First-principles data

Crystal & Space group & System & lab value & Method & Remark & Result \\
\hline
Mo$_3$Co & P4/mmm, No. 123 & - & - & PET-OMat-S (machine-learned potential) & without LO-TO splitting & highest optical phonon frequency at Γ 251 1/cm \\
cubic SrTiO$_3$ & Pm$\bar{3}$m, No. 221 & +2% biaxial strain in the (001) plane & unstrained SrTiO3 (Pm-3m): refractive index 2.41 (visible light); unstrained SrTiO3 (perovskite, Pm-3m): electronic permittivity 5.2; unstrained SrTiO3 (phase not stated): size of the birefringence 0.0024 (single crystal, fully 18O-substituted, approximate low-temperature maximum, under 1.40 kV/cm along [110], rotating analyzer) & PBE & - & lowest optical phonon frequency at Γ (imaginary shown as negative) -225.8 1/cm; relative permittivity ε$_r$ (electronic contribution, averaged over directions) 6.418; direction-averaged n(0) 2.533; birefringence Δn (n$_e$ − n$_o$) 0.033 \\